DFT results

r2SCAN+rVV10 gives the reaction H2(g) → H* + H* (dissociative adsorption) at the two atoms of one dimer (bare As and bare As) on clean AlAs(001) with the c(4×4)β reconstruction (the dimer is the middle one of its block, 1.28 nm² cell) (remark: not checked against measurements; other bonds change too) a reaction energy (from the separated reactants to the product) of 1.16 eV. rev-vdW-DF2 on r2SCAN+rVV10 geometries predicts that the reaction Si-O + H2S → Si-SH + H-O of one molecule with one Si-O bond in HfSiO4 in the amorphous state (at one 1.6 Å bond picked for a low transition state, with the attacked Si bonded to 4 O, and the leaving O to 2 Si at an angle of 130° to the bond) (remark: the same calculation in r2SCAN+rVV10 missed its lab check on reaction energies; a learned potential made the glass; the search is unsure in glasses with a metal; the molecule splits at another bond first; the attacked bond doesn't fully break) has a reaction energy (from the free gas and the empty glass, negative if favourable) of -0.11 eV. RPBE//rev-vdW-DF2 gives the reaction Hf(NH2)Br2* → Hf(NH)Br2* + H* on Hf/N-terminated HfN(100) (remark: this method puts whole depositions too far uphill) a reaction energy (each species adsorbed separately) of -0.45 eV. RPBE//rev-vdW-DF2 predicts that the reaction SiCH3* → CH3* + Si* on Pt(111) (remark: not checked against measurements) has a reaction energy (each species adsorbed separately) of 0.91 eV. r2SCAN+rVV10//rev-vdW-DF2 gives the reaction AlH(CH3)2* → AlH(CH3)* + CH3* on Al-terminated Al3Ta(110) precovered with 3.6 N(CH3)2 per nm² (1.4 nm² cell) (remark: this method puts whole depositions too far uphill; an adsorbed state may be short-lived) a reaction energy (each species adsorbed separately) of -0.49 eV. rev-vdW-DF2 predicts that the reaction CH3OH* → CH2OH* + H* on Mo(110) precovered with 12.5 CO per nm² (1.12 nm² cell) (remark: not checked against measurements) has a reaction energy (each species adsorbed separately) of 0.32 eV. PBE0-D3(BJ) on r2SCAN+rVV10 geometries gives the reaction Si-O + HCl → Si-Cl + H-O of one molecule with one Si-O bond in densified amorphous SiO2 (at one 1.62 Å bond picked as typical, with the attacked Si bonded to 4 O, and the leaving O to 2 Si at an angle of 137° to the bond) (remark: the same calculation in r2SCAN+rVV10 missed its lab check on reaction energies; the glass is a bond-switching model) a reaction energy (from the free gas and the empty glass, negative if favourable) of 1.94 eV. optB88-vdW//rev-vdW-DF2 gives the elementary step SiH2Cl2* → SiH2Cl* + Cl* on NiSi(111) (Ni/Si termination) precovered with 1.9 ethylcyclopentadienyl (EtCp) per nm² (1.54 nm² cell) (remark: not checked against measurements; an adsorbed state may be short-lived) a reaction energy (each species adsorbed separately) of -1.39 eV. rev-vdW-DF2 gives *N2H4 + *I → *NH2NH + *HI on Cu(111) (remark: not checked against measurements) a reaction energy (each species adsorbed separately) of 1.66 eV. RPBE//rev-vdW-DF2 gives the reaction Ru(cyclo[CH2CHCHCHCHCH])* → Ru* + cyclo[CH2CHCHCHCHCH]* on Ru(0001) precovered with 3.9 CO per nm² (1.02 nm² cell) (remark: this method puts whole depositions too far uphill) a reaction energy (each species adsorbed separately) of 0.38 eV. r2SCAN+rVV10 gives the reaction WCl5 → WCl4* + Cl* (dissociative adsorption) on Nb(110) surface, no adsorbates or surface termination groups (1.23 nm² cell) (remark: not checked against measurements; other bonds change too) a reaction energy (from the separated reactants to the product) of -8.76 eV. RPBE//r2SCAN+rVV10 predicts that the etch step (*Ge)(*GeH)GeI2 + I(g) → (*GeH)GeI3 + *Ge• (I• breaking the Ge-Ge back bond; once the site has reacted with 1 HI) on Ge(110), with one H on each top Ge atom (1.36 nm² cell) (remark: not checked against measurements; without the halogen atom's spin-orbit coupling) has a reaction energy (from the separated reactants to the product) of -1.98 eV. RPBE//rev-vdW-DF2 gives bond scission SiH3CH3* → CH3* + SiH3* on Si-terminated MnP-structure RhSi(011) (b < a < c) bearing 12.6 Si per nm² (1.58 nm² cell) (remark: not checked against measurements; the search may have missed a lower arrangement of the layer) a reaction energy (each species adsorbed separately) of -0.75 eV. rev-vdW-DF2 predicts that the reaction Si3H8* → SiH3SiHSiH3* + H* on Ru/Si-terminated CsCl-type RuSi(110) precovered with 6.2 CO per nm² (0.97 nm² cell) (remark: not checked against measurements; it may split as it lands; an adsorbed state may be short-lived) has a reaction energy (each species adsorbed separately) of -0.12 eV. PBE0-D3(BJ) on r2SCAN+rVV10 geometries predicts that the reaction Ti-O + NH3 → Ti-NH2 + H-O of one molecule with one Ti-O bond in SrTiO3 in the amorphous state (at one 1.78 Å bond picked as typical, with the attacked Ti bonded to 4 O, and the leaving O to 1 Ti and 3 Sr at angles of 99°, 108° and 133° to the bond) (remark: the same calculation in r2SCAN+rVV10 missed its lab check on reaction energies; a learned potential made the glass; other bonds change too; the search is unsure in glasses with a metal; the attacked bond doesn't fully break) has a reaction energy (from the free gas and the empty glass, negative if favourable) of 1.37 eV. RPBE//rev-vdW-DF2 predicts that the splitting of surface-bound SiH3Cl into adsorbed SiH3 and one chlorine adatom on the silicon-terminated (10-12) face of TaSi2 precovered with 6.5 iodine atoms per square nanometer (1.53 nm² cell) (remark: not checked against measurements; the surface itself rearranges; an adsorbed state may be short-lived; the layer rearranges into a higher form than its reference, and a lower one may exist; the search may have missed a lower arrangement of the layer) has a reaction energy (each species adsorbed separately) of 2.07 eV.